r2SCAN+rVV10 predicts that a slab model of the monoclinic ZrO2 (001) surface (P21/c, free-standing, 6 cation layers) (1 Al (on Zr) + 1 H (interstitial) per 54 Å² 2×1 cell, clean faces, dopants in the first cation layer) (remark: not checked against measurements; includes a lasting rearrangement of the host) has an Al solution energy with α-Al2O3 and H2O as reactants and monoclinic ZrO2 as product of -0.820 eV per Al and a vacuum-level step change ΔΔE_vac (doped minus undoped, dopant side minus opposite side) of -0.62 eV.